DFT results

With ωB97M-V//ωB97X-D3(BJ), we obtain for bond cleavage in isolated AlH(CF3)⁻ giving AlH + CF3⁻ (remark: not checked against measurements) a fragmentation energy at 0 K of 1.89 eV.
Calculations on a surface Mo atom (bonded to H and 10 Mo; level with the adsorbate-free surface's top heavy atom; one of 3 alike) beside the adsorbed product of the step OH* → O* + H* (earlier: OH is adsorbed alone) on bare Mo(110) surface (coverage 0.89 per nm²) with RPBE ΔSCF on r2SCAN+rVV10 geometries (remark: the product may have lower forms) yield a Mo 3d5/2 core-level binding energy relative to EF (calibrated against one experimental peak) of 227.66 eV and a Mo 3d5/2 relative binding energy (substrate line set to zero) of -0.24 eV.
Calculations on gaseous IrF3(OH) (name: trifluoro(hydroxo)iridium) with ωB97X-D3(BJ) yield a length of the shortest bond between central Ir and ligand F of 1.835 angstrom, a longest Ir–F distance from the central atom to a ligand of 1.850 angstrom, a d(Ir–O) of 1.859 angstrom, a min ∠F-Ir-F of 90 degrees, a max. bond angle F-Ir-F of 179 degrees and a F-Ir-O bond angle (min.) of 89 degrees.
With ωB97M-V//ωB97X-D3(BJ), we obtain for the gas-phase dissociation Al(C5Me5)Me⁻ (rearranged) → Al(C5Me5) + CH3⁻ (remark: not checked against measurements) a fragmentation energy at 0 K of 1.87 eV.